DFT results

r2SCAN+rVV10 gives Ni(001) on YF3(001) (β-YF3 structure) (remark: this method failed a lab check: a work of adhesion's change between two substrates) a work of separation (WoS) of 0.90 J/m^2, a W$_{ad}$ (capped at 2γ_metal) of 0.90 J/m^2 and an angle of contact of 134 °.
r2SCAN+rVV10 predicts that Fm-3m Au(111) on P6/mmm LaGa2(0001) has a work of interfacial separation of 2.78 J/m^2, a shortest film–substrate distance of 2.93 angstrom and a work function of Au minus that of LaGa$_{2}$ of 1.80 eV.